r2SCAN+rVV10//rev-vdW-DF2 gives CH3 adsorbed on Si-terminated C54-TiSi2(111) precovered with 17.6 Ti per nm² (1.36 nm² cell) (remark: the same calculation in rev-vdW-DF2 missed its lab check on clean surfaces; the program warned about an electronic state) an adsorption energy E_ads (negative = bound) of -2.69 eV and an adsorption energy relative to that on the clean surface (positive = destabilized) of -0.61 eV.
r2SCAN+rVV10 gives CF₂ on the fluorinated anatase TiO₂(001) surface (terminal F, 4.7 per nm²) (coverage 0.78 per nm², intact) (remark: not checked against measurements; distant slab atoms move, so it may depend on the cell's size; the real surface's reconstruction is left out; at best metastable, as a reacted form is lower in r2SCAN+rVV10) an adsorption energy (negative if bound) of -1.31 eV.
RPBE//rev-vdW-DF2 gives Al(C2H5)2(dmap) adsorbed on Al-terminated NiAl(100) (dmap: 1-dimethylamino-2-propoxide) (remark: the same calculation in rev-vdW-DF2 missed its lab check) an adsorption energy E_ads (negative = bound) of -0.42 eV and a formation energy with Al(s), CH₄(g), H₂O(g), NH₃(g) and H₂(g) as reference species of 7.36 eV.
r2SCAN+rVV10//rev-vdW-DF2 gives the CH₃CH₂OH adsorbate on Ir(111) precovered with acetylacetonate (acac) at an areal density of 3.1 nm⁻² (1.61 nm² cell, acac: acetylacetonate) (remark: the same calculation in rev-vdW-DF2 missed its lab check on clean surfaces; the layer has a lower arrangement that the search missed; the search may have missed a lower arrangement of the layer) an adsorption energy E_ads (negative = bound) of -0.73 eV.
rev-vdW-DF2//r2SCAN+rVV10 gives PH₃ adsorbed on fluorinated wurtzite ZnO(0001), with 5.6 bridging F per nm² (coverage 0.92 per nm², intact) (remark: not checked against measurements; the slab has an unscreened polarization field; a bond of the surface opens) an adsorption energy (negative if bound) of -0.83 eV.
HSE06-D3//r2SCAN+rVV10 predicts that Mo(CO)6 adsorbed on a free monolayer of h-BN (coverage 0.74 per nm², intact) (remark: not checked against measurements) has an adsorption energy (negative if bound) of -0.43 eV.
optB88-vdW//rev-vdW-DF2 gives Co(CO)₃(NO) on Co/Si-terminated CoSi₂(110) (remark: the same calculation in rev-vdW-DF2 missed its lab check; a bond is so stretched that an adsorbate may be little more than its pieces; a ligand is bound by another atom than usual) an adsorption energy E_ads (negative = bound) of -2.38 eV and a formation energy with Co(s), CH₄(g), H₂O(g), NH₃(g) and H₂(g) as reference species of 5.86 eV.
RPBE//rev-vdW-DF2 gives N₂H₄ on NH-precovered Ru(101̄5) (8.9 NH/nm²) (1.35 nm² cell) (remark: the same calculation in rev-vdW-DF2 missed its lab check on clean surfaces) an adsorption energy E_ads (negative = bound) of -0.02 eV and an adsorption energy relative to that on the clean surface (positive = destabilized) of 1.17 eV.
RPBE-D3//r2SCAN+rVV10 predicts that CoCp(CO)2 adsorbed on fluorinated bixbyite In2O3(111), with 3.4 bridging F per nm² (coverage 0.56 per nm², intact) (remark: not checked against measurements) has an adsorption energy (negative if bound) of -0.74 eV.
RPBE//rev-vdW-DF2 gives Ni(CH₂CHCH₂)₂ adsorbed on Si-terminated NiSi₂(111) precovered with 7.8 H per nm² (1.15 nm² cell) (remark: the same calculation in rev-vdW-DF2 missed its lab check on clean surfaces; the layer rearranges into a higher form than its reference, and a lower one may exist) an adsorption energy E_ads (negative = bound) of 0.04 eV and an adsorption energy relative to that on the clean surface (positive = destabilized) of 1.56 eV.
rev-vdW-DF2//r2SCAN+rVV10 predicts that AlEt3 adsorbed on Si(100)-(2×1), with one F on each dimer atom (coverage 0.85 per nm², intact) (remark: not checked against measurements; counts from the monomer, though the vapour can be largely dimers; at best metastable, as a reacted form is lower in r2SCAN+rVV10) has an adsorption energy (negative if bound) of -0.59 eV.
rev-vdW-DF2//r2SCAN+rVV10 gives ZrCl₄ on the (0001) face of β-Si₃N₄ with surface densities of 6.0 nm⁻² Cl and 6.0 nm⁻² NH (coverage 0.67 per nm², intact) (remark: not checked against measurements) an adsorption energy (negative if bound) of -0.30 eV.
rev-vdW-DF2 predicts that HCl adsorbed on (112)-oriented, Si-terminated tetragonal WSi₂ after prior adsorption of 12.1 F atoms/nm² (1.24 nm² cell) (remark: this method missed its lab check on clean surfaces; the surface itself rearranges; the layer has a lower arrangement that the search missed; the search may have missed a lower arrangement of the layer; may include a further rebuilding of the surface) has an adsorption energy E_ads (negative = bound) of -0.25 eV and an adsorption energy relative to that on the clean surface (positive = destabilized) of 0.02 eV.
RPBE-D3//r2SCAN+rVV10 gives MeOH adsorbed on fluorinated α-Al2O3(1-102), with 8.2 terminal F and 8.2 bridging F per nm² (coverage 0.82 per nm², intact) (remark: not checked against measurements; the surface is metastable, as it has a lower form; a bond of the surface opens) an adsorption energy (negative if bound) of -1.82 eV.
RPBE//rev-vdW-DF2 predicts that MoF6 adsorbed on Mo(321) precovered with 5.4 CH3 per nm² (1.11 nm² cell) (remark: the same calculation in rev-vdW-DF2 missed its lab check on clean surfaces; it may split as it lands) has an adsorption energy E_ads (negative = bound) of -1.65 eV.
r2SCAN+rVV10 gives HNMe2 adsorbed on InP(100)-(2×2), ending in P dimers with one H each (coverage 0.72 per nm², intact) (remark: not checked against measurements) an adsorption energy (negative if bound) of -0.66 eV.
rev-vdW-DF2//r2SCAN+rVV10 predicts that ZrCl₄ adsorbed on hydroxyl-terminated MgO(111) with 13.1 bridging OH groups per nm² (coverage 1.09 per nm², intact) (remark: not checked against measurements) has an adsorption energy (negative if bound) of -2.30 eV.
optB88-vdW//rev-vdW-DF2 gives adsorbed CH₄ on RhAl(110) (mixed Al/Rh termination, CH₃ precoverage 7.9 nm⁻²) (1.01 nm² cell) (remark: the same calculation in rev-vdW-DF2 missed its lab check on clean surfaces) an adsorption energy E_ads (negative = bound) of -0.16 eV and an adsorption energy relative to that on the clean surface (positive = destabilized) of 0.00 eV.
vdW-DF2 predicts that clean RuO₂(110) with adsorbed SiH₂Cl₂ (coverage 0.85 per nm², intact) (remark: the same calculation in r2SCAN+rVV10 missed its lab check; at best metastable, as a reacted form is lower in r2SCAN+rVV10) has an adsorption energy (negative if bound) of -1.01 eV.
r2SCAN+rVV10//rev-vdW-DF2 predicts that the SiBr₃Cl adsorbate on a Sc/Si-terminated ScSi(010) slab (bulk axes c < a < b) (remark: the same calculation in rev-vdW-DF2 missed its lab check) has an adsorption energy E_ads (negative = bound) of -3.12 eV and a formation energy (gas-phase reference states: HCl, SiH₄, HBr, H₂) of -6.30 eV.
r2SCAN+rVV10//rev-vdW-DF2 gives CH₃OH on PF₃-precovered Rh(111) (3.0 PF₃/nm²) (1.01 nm² cell) (remark: the same calculation in rev-vdW-DF2 missed its lab check on clean surfaces; the slab's lower magnetic state isn't used) an adsorption energy E_ads (negative = bound) of -0.95 eV and an adsorption energy relative to that on the clean surface (positive = destabilized) of -0.13 eV.
rev-vdW-DF2 gives Si₃H₈ on Co/Si-terminated CoSi(100) with 1.3 iPr-amd nm⁻² preadsorbed (1.56 nm² cell, iPr-amd: N,N'-diisopropylacetamidinate) (remark: this method missed its lab check on clean surfaces; an adsorbate has partly split; an adsorbed state may be short-lived; it may split as it lands) an adsorption energy E_ads (negative = bound) of -3.19 eV.
r2SCAN+rVV10//rev-vdW-DF2 predicts that Al(C₂H₅)F₂(ads) on Ni₂Al₃(101̄1) with Al termination (remark: the same calculation in rev-vdW-DF2 missed its lab check) has an adsorption energy E_ads (negative = bound) of -2.61 eV and a formation energy relative to Al(s), CH₄(g), HF(g) and H₂(g) of -3.73 eV.
vdW-DF2 predicts that CF₂ on the clean WC(0001) surface, W-terminated (coverage 1.14 per nm², intact) (remark: the same calculation in r2SCAN+rVV10 missed its lab check; at best metastable, as a reacted form is lower in r2SCAN+rVV10) has an adsorption energy (negative if bound) of -2.20 eV.